With r2SCAN+rVV10, we obtain for tetragonal LaNi₉In₂ (100) (P4/mbm, tetragonal) (12.3 Å film) a density of states N(E) averaged over approximately E_F ± 0.2 eV of 0.919 states/eV per atom, a spin polarization around the Fermi energy of -50.25 % and a maximum local spin moment of 0.648 μB. Calculations on monoclinic VRh (001) (P2/m, monoclinic) (13.0 Å film) with DFT (PBEsol) yield a density of states N(E) averaged over approximately E_F ± 0.2 eV of 1.005 states/eV per atom. Calculations on the (100) surface of HfTaC2 (P4/nmm) (9.6 Å film) with r2SCAN+SOC yield a density of states N(E) averaged over approximately E_F ± 0.2 eV of 0.342 states/eV per atom. Calculations on tetragonal VWSn (110) (I4/mmm, tetragonal) (8.9 Å film) with DFT (PBEsol) yield a density of states N(E) averaged over approximately E_F ± 0.2 eV of 0.989 states/eV per atom, a spin polarization around the Fermi energy of -1.49 % and a maximum local spin moment of 0.636 μB. With BEEF-vdW, we obtain for Y4Ag2InGa (R-3m) a density of states N(E) averaged over approximately E_F ± 0.2 eV of 0.877 states/eV per atom. Calculations on the (110) surface of Pd5Au4Bi (P4/mmm) (4.7 Å film) with WC yield a density of states N(E) averaged over approximately E_F ± 0.2 eV of 0.638 states/eV per atom. With WC, we obtain for tetragonal Ba₂CaCu₂ZnO₆ (101) (P4/mmm, tetragonal) (3.7 Å film) a density of states N(E) averaged over approximately E_F ± 0.2 eV of 0.489 states/eV per atom. Calculations on a freestanding sheet of monoclinic Ta₂MoS₅Se (Cm, monoclinic) (2 layers) with rVV10 yield a density of states N(E) averaged over approximately E_F ± 0.2 eV of 0.659 states/eV per atom. Calculations on cubic TiVRuSn (110) (F-43m, cubic) (11.1 Å film) with DFT (PBEsol) yield a density of states N(E) averaged over approximately E_F ± 0.2 eV of 0.753 states/eV per atom, a spin polarization around the Fermi energy of 30.15 % and a maximum local spin moment of 2.290 μB. Calculations on a slab model of the (100) surface of BaPt₄Si₄ (about 13 Å thick (on the ordered crystal's own axes)) with hybrid DFT (HSE06) yield a density of states N(E) averaged over approximately E_F ± 0.2 eV of 0.251 states/eV per atom. With hybrid DFT (HSE06), we obtain for rhombohedral Y₂Pd₆B (0001) (R-3m, rhombohedral) (9.3 Å film) a density of states N(E) averaged over approximately E_F ± 0.2 eV of 0.350 states/eV per atom. Calculations on HfZrAsP (R3m) with DFT (LDA) yield a density of states N(E) averaged over approximately E_F ± 0.2 eV of 0.165 states/eV per atom and an average Fermi velocity of 3.499 10⁵ m/s. With hybrid DFT (HSE06), we obtain for rhombohedral Ag₃Cu₂ (R-3m, rhombohedral) a density of states N(E) averaged over approximately E_F ± 0.2 eV of 0.227 states/eV per atom. With DFT (PBEsol), we obtain for tetragonal YNi₄Sb₂ (100) (P4₂/mnm, tetragonal) (7.4 Å film) a density of states N(E) averaged over approximately E_F ± 0.2 eV of 1.259 states/eV per atom. With HSE12, we obtain for a freestanding sheet of monoclinic In₂Sb₂Se₃Te₃ (C2/m, monoclinic) (1 layer) a density of states N(E) averaged over approximately E_F ± 0.2 eV of 0.272 states/eV per atom. With DFT (r2SCAN), we obtain for a slab model of the (100) surface of CaCo₄As₂ (about 14 Å thick (on the ordered crystal's own axes), with P for the outermost As) a density of states N(E) averaged over approximately E_F ± 0.2 eV of 0.684 states/eV per atom, a spin polarization around the Fermi energy of -20.60 % and a maximum local spin moment of 1.781 μB. With hybrid DFT (HSE06), we obtain for the (100) surface of Zr2InAl (I-4m2) (6.2 Å film) a density of states N(E) averaged over approximately E_F ± 0.2 eV of 0.794 states/eV per atom. With DFT (PBEsol), we obtain for Heusler MgNi₂Sb (110) (6.5 Å film) a density of states N(E) averaged over approximately E_F ± 0.2 eV of 0.711 states/eV per atom. With r2SCAN+SOC, we obtain for tetragonal HfPt₂Au (P4/mmm, tetragonal) a density of states N(E) averaged over approximately E_F ± 0.2 eV of 0.257 states/eV per atom and an average Fermi velocity of 7.366 10⁵ m/s. With DFT (PBEsol), we obtain for tetragonal AgCu₇ (100) (I4/mmm, tetragonal) (3.7 Å film) (remark: doubtful) a density of states N(E) averaged over approximately E_F ± 0.2 eV of 0.205 states/eV per atom. Calculations on hexagonal YNi₂In (P6₃/mmc, hexagonal) with DFT (LDA) yield a density of states N(E) averaged over approximately E_F ± 0.2 eV of 0.685 states/eV per atom. With DFT (PBEsol), we obtain for orthorhombic Ag₂Te₃ (010) (Immm, orthorhombic) (13.0 Å film) (remark: doubtful) a density of states N(E) averaged over approximately E_F ± 0.2 eV of 0.299 states/eV per atom. Calculations on cubic MnRhPtAl (110) (F-43m, cubic) (6.4 Å film) with WC yield a density of states N(E) averaged over approximately E_F ± 0.2 eV of 0.678 states/eV per atom, a spin polarization around the Fermi energy of -1.99 % and a maximum local spin moment of 3.796 μB. Calculations on trigonal TiWN₂ (11-20) (P3m1, trigonal) (7.6 Å film) with r2SCAN+D3(BJ) yield a density of states N(E) averaged over approximately E_F ± 0.2 eV of 0.420 states/eV per atom. With DFT (LDA), we obtain for tetragonal SrRh₂Sn₂ (100) (P4/nmm, tetragonal) (9.0 Å film) a density of states N(E) averaged over approximately E_F ± 0.2 eV of 0.631 states/eV per atom. With DFT (LDA), we obtain for tetragonal Sc₂Ag₃ (110) (I4/mmm, tetragonal) (4.9 Å film) a density of states N(E) averaged over approximately E_F ± 0.2 eV of 0.923 states/eV per atom. With DFT (PBEsol), we obtain for trigonal Pt₇Ag₂ (0001) (P-31m, trigonal) (13.8 Å film) a density of states N(E) averaged over approximately E_F ± 0.2 eV of 1.252 states/eV per atom. Calculations on orthorhombic BaIrIn₂ (001) (Cmcm, orthorhombic) (12.1 Å film) with WC yield a density of states N(E) averaged over approximately E_F ± 0.2 eV of 0.591 states/eV per atom. With DFT (PBEsol), we obtain for monoclinic VTaO₄ (001) (P2₁/c, monoclinic) (10.0 Å film) a density of states N(E) averaged over approximately E_F ± 0.2 eV of 0.246 states/eV per atom, a spin polarization around the Fermi energy of 99.95 % and a maximum local spin moment of 1.609 μB. With DFT (r2SCAN), we obtain for tetragonal FePdAl₂ (P4/mmm, tetragonal) a density of states N(E) averaged over approximately E_F ± 0.2 eV of 0.227 states/eV per atom and an average Fermi velocity of 5.915 10⁵ m/s. Calculations on orthorhombic Co₃Pt₃Ni₂ (100) (Immm, orthorhombic) (9.1 Å film) with DFT (r2SCAN) yield a density of states N(E) averaged over approximately E_F ± 0.2 eV of 0.866 states/eV per atom, a spin polarization around the Fermi energy of -71.66 % and a maximum local spin moment of 2.230 μB. Calculations on hexagonal Ti₂RuAl₃ (10-10) (P6₃/mmc, hexagonal) (4.4 Å film) with hybrid DFT (HSE06) yield a density of states N(E) averaged over approximately E_F ± 0.2 eV of 0.767 states/eV per atom.